DFT results

Q: What does PBEsol give for In2Cu3 in P-3m1?
A: The near-Fermi-level density of states (DOS, window half-width ≈ 0.2 eV) is 0.242 states/eV per atom.

Task: estimate the LDA result for ZnCuRhMg in Pmmm.
Answer: near-Fermi-level density of states (DOS, window half-width ≈ 0.2 eV) 0.275 states/eV per atom and mean carrier speed at the Fermi energy 6.547 10⁵ m/s

Task: estimate the r2SCAN result for Zn6Mg2Sr in Immm.
Answer: near-Fermi-level density of states (DOS, window half-width ≈ 0.2 eV) 0.371 states/eV per atom

Q: What does PBEsol give for Pb2Zn2Ba3Ge2 in Cm (constrained to the Ba3Zn2Sn2Pb2 lattice)?
A: The near-Fermi-level density of states (DOS, window half-width ≈ 0.2 eV) is 0.229 states/eV per atom.

Q: What does vdW-DF give for LaCu3Sb2 in P-3m1?
A: The near-Fermi-level density of states (DOS, window half-width ≈ 0.2 eV) is 0.112 states/eV per atom.

Q: What does optB88-vdW give for MnP-type palladium monosilicide in Pnma (+1.5% uniaxial strain parallel to [010])?
A: The near-Fermi-level density of states (DOS, window half-width ≈ 0.2 eV) is 0.236 states/eV per atom.

Q: What does rev-vdW-DF2 give for AlGaRh4Sc2 in P4/mmm?
A: The near-Fermi-level density of states (DOS, window half-width ≈ 0.2 eV) is 0.143 states/eV per atom.

Q: What does SOGGA11 give for Rh4CoCr2V in I4/mmm?
A: The near-Fermi-level density of states (DOS, window half-width ≈ 0.2 eV) is 1.189 states/eV per atom, the spin polarization around the Fermi energy is 28.86 % and the highest spin moment of any atom is 1.003 Bohr magnetons.

Task: estimate the r2SCAN result for Ir3Co in Pm-3m (-1.2% equibiaxial strain in (001)).
Answer: near-Fermi-level density of states (DOS, window half-width ≈ 0.2 eV) 1.347 states/eV per atom, mean carrier speed at the Fermi energy 4.175 10⁵ m/s, strain energy per atom 7.516 meV per atom and mean in-plane stress (negative in compression) -7.552 GPa

Task: estimate the PBEsol+SOC result for Ru2Mn in P-3m1 (on the lattice of Fe2Mn).
Answer: near-Fermi-level density of states (DOS, window half-width ≈ 0.2 eV) 1.277 states/eV per atom, highest spin moment of any atom 1.372 Bohr magnetons and maximum absolute m_orb over all atomic sites 0.018 Bohr magnetons

Q: What does WC give for AgLaSbF in P4/nmm?
A: The near-Fermi-level density of states (DOS, window half-width ≈ 0.2 eV) is 0.038 states/eV per atom.

Task: estimate the PBEsol+SOC result for Co4TiGe3 in I4/mmm.
Answer: near-Fermi-level density of states (DOS, window half-width ≈ 0.2 eV) 0.888 states/eV per atom, highest spin moment of any atom 0.730 Bohr magnetons and maximum absolute m_orb over all atomic sites 0.035 Bohr magnetons

Task: estimate the r2SCAN+rVV10 result for Cr2NbWN4 in P3m1 (+1.6% biaxial strain in the (0001) plane).
Answer: near-Fermi-level density of states (DOS, window half-width ≈ 0.2 eV) 0.387 states/eV per atom

Task: estimate the PBEsol result for orthorhombic strontium molybdate(IV) (-0.75% uniaxial strain parallel to [001]) (remark: doubtful).
Answer: near-Fermi-level density of states (DOS, window half-width ≈ 0.2 eV) 0.383 states/eV per atom

Q: What does PBEsol+SOC give for Fe2PtNiN in P4/mmm (at 10 GPa)?
A: The near-Fermi-level density of states (DOS, window half-width ≈ 0.2 eV) is 0.850 states/eV per atom, the highest spin moment of any atom is 2.531 Bohr magnetons and the maximum absolute m_orb over all atomic sites is 0.111 Bohr magnetons.

Task: estimate the r2SCAN+SOC result for Al4Ga3Ba2Ge in P-4m2 (+4.5% biaxial strain parallel to (001), zero out-of-plane strain).
Answer: near-Fermi-level density of states (DOS, window half-width ≈ 0.2 eV) 0.263 states/eV per atom, strain energy per atom 34.18 meV per atom and mean in-plane stress (negative in compression) 4.731 GPa

Task: estimate the PBEsol result for GaZnAgIr in F-43m.
Answer: near-Fermi-level density of states (DOS, window half-width ≈ 0.2 eV) 0.381 states/eV per atom, mean carrier speed at the Fermi energy 8.125 10⁵ m/s, VRH shear modulus G 32.94 GPa, Young's modulus (Voigt–Reuss–Hill average) 92.90 GPa, single-crystal elastic constant C11 181.3 GPa and single-crystal elastic constant C12 167.9 GPa

Q: What does WC give for CoW in Pm-3m (remark: not the ground state)?
A: The near-Fermi-level density of states (DOS, window half-width ≈ 0.2 eV) is 1.807 states/eV per atom, the mean carrier speed at the Fermi energy is 2.790 10⁵ m/s, the spin polarization around the Fermi energy is -37.27 % and the highest spin moment of any atom is 1.370 Bohr magnetons.

Q: What does PBEsol give for Fe5Co2Ni in F222?
A: The near-Fermi-level density of states (DOS, window half-width ≈ 0.2 eV) is 1.094 states/eV per atom, the spin polarization around the Fermi energy is -38.64 % and the highest spin moment of any atom is 2.488 Bohr magnetons.

Q: What does OFR2 give for PtCd3 in I4/mmm?
A: The near-Fermi-level density of states (DOS, window half-width ≈ 0.2 eV) is 0.293 states/eV per atom and the mean carrier speed at the Fermi energy is 10.12 10⁵ m/s.

Q: What does BEEF-vdW give for Nb2GaC MAX phase in P63/mmc (+1% uniaxial strain along [0001], other dimensions held)?
A: The near-Fermi-level density of states (DOS, window half-width ≈ 0.2 eV) is 0.450 states/eV per atom, the strain energy per atom is 1.191 meV per atom and the uniaxial normal stress (compression negative) is 2.660 GPa.

Task: estimate the r2SCAN result for Ba3SrAu2O in C2/m (+1% uniaxial strain along [010]).
Answer: near-Fermi-level density of states (DOS, window half-width ≈ 0.2 eV) 0.744 states/eV per atom, strain energy per atom 0.185 meV per atom and uniaxial normal stress (compression negative) 0.311 GPa

Q: What does HSE06 give for GaTi3N in Cmcm?
A: The near-Fermi-level density of states (DOS, window half-width ≈ 0.2 eV) is 0.410 states/eV per atom.

Q: What does PBEsol give for AlAu in Cmcm?
A: The near-Fermi-level density of states (DOS, window half-width ≈ 0.2 eV) is 0.260 states/eV per atom and the mean carrier speed at the Fermi energy is 11.19 10⁵ m/s.